Simulation summary

| formula | symmetry | method | result |
|---|---|---|---|
| tetragonal Ca2Zn3Ga4Ge | No. 115 | DFT (r2SCAN) | mean Bader charge on calcium atoms 1.39 e; mean Bader charge on zinc atoms -0.30 e; mean Bader charge on gallium atoms -0.34 e; mean Bader charge on germanium atoms -0.53 e |
| monoclinic RhPt2Ga8 | No. 12 | DFT (r2SCAN) | mean Bader charge on rhodium atoms -0.82 e; mean Bader charge on platinum atoms -1.16 e; mean Bader charge on gallium atoms 0.39 e |
| cubic TiCrRuAl | No. 216 | DFT (r2SCAN) | mean Bader charge on titanium atoms 1.29 e; mean Bader charge on chromium atoms 0.03 e; mean Bader charge on ruthenium atoms -2.62 e; mean Bader charge on aluminum atoms 1.31 e |
| SrIrGaSn | R3m | DFT (r2SCAN) | mean Bader charge on strontium atoms 1.39 e; mean Bader charge on iridium atoms -1.53 e; mean Bader charge on gallium atoms 0.13 e; mean Bader charge on tin atoms 0.02 e |
| MgNi2Bi4 | Cmcm | r2SCAN+rVV10 | mean Bader charge on magnesium atoms 1.53 e; mean Bader charge on nickel atoms -0.55 e; mean Bader charge on bismuth atoms -0.11 e |
| La2Ir2Al | Cmce | DFT (r2SCAN) | mean Bader charge on lanthanum atoms 1.39 e; mean Bader charge on iridium atoms -2.12 e; mean Bader charge on aluminum atoms 1.47 e |
| triclinic Li4Fe3Cr3Sn2O16 | No. 1 | r2SCAN+U | mean Bader charge on lithium atoms 0.89 e; mean Bader charge on iron atoms 1.92 e; mean Bader charge on chromium atoms 1.99 e; mean Bader charge on tin atoms 2.56 e; mean Bader charge on oxygen atoms -1.28 e |
| orthorhombic CaFe2Si3 | No. 63 | DFT (r2SCAN) | mean Bader charge on calcium atoms 1.35 e; mean Bader charge on iron atoms -0.31 e; mean Bader charge on silicon atoms -0.25 e |
| TiTaB4 | Immm | DFT (r2SCAN) | mean Bader charge on titanium atoms 1.50 e; mean Bader charge on tantalum atoms 1.55 e; mean Bader charge on boron atoms -0.76 e |
| La3NiPd | P21/m | DFT (r2SCAN) | mean Bader charge on lanthanum atoms 0.95 e; mean Bader charge on nickel atoms -1.13 e; mean Bader charge on palladium atoms -1.71 e |
| monoclinic Hf2RhAs | No. 11 | DFT (r2SCAN) | mean Bader charge on hafnium atoms 1.65 e; mean Bader charge on rhodium atoms -1.86 e; mean Bader charge on arsenic atoms -1.43 e |
| rhombohedral Rb3AsF6 | No. 146 | DFT (r2SCAN) | mean Bader charge on rubidium atoms 0.91 e; mean Bader charge on arsenic atoms 2.04 e; mean Bader charge on fluorine atoms -0.79 e |
| triclinic HgGa2Se3S | No. 1 | r2SCAN+rVV10 | mean Bader charge on mercury atoms 0.46 e; mean Bader charge on gallium atoms 1.13 e; mean Bader charge on selenium atoms -0.64 e; mean Bader charge on sulfur atoms -0.82 e |
| orthorhombic CsBaZnF6 | No. 74 | DFT (r2SCAN) | mean Bader charge on cesium atoms 0.94 e; mean Bader charge on barium atoms 1.73 e; mean Bader charge on zinc atoms 1.73 e; mean Bader charge on fluorine atoms -0.73 e |
| Ca2CuFeO3S | P4/nmm | DFT (r2SCAN) | mean Bader charge on calcium atoms 1.57 e; mean Bader charge on copper atoms 0.42 e; mean Bader charge on iron atoms 1.72 e; mean Bader charge on oxygen atoms -1.37 e; mean Bader charge on sulfur atoms -1.18 e |
| trigonal PtCr2Te6 | No. 162 | r2SCAN+rVV10 | mean Bader charge on platinum atoms -0.40 e; mean Bader charge on chromium atoms 0.93 e; mean Bader charge on tellurium atoms -0.24 e |